Simulation summary

When C15b MgCu4Sn is calculated with DFT (r2SCAN), the width of the hyperbolic range of photon energy is 0.00 eV, the chroma C* is 5, the lightness L* is 89, the redness a* is -1, the yellowness b* is 5 and the least plasma energy over polarisations is 4.28 eV.
We ran DFT (r2SCAN) on Zr3TlN [Pm-3m, No. 221] and found that its width of the hyperbolic range of photon energy is 0.00 eV, its chroma C* is 7, its lightness L* is 79, its redness a* is -3, its yellowness b* is -6 and its least plasma energy over polarisations is 2.43 eV.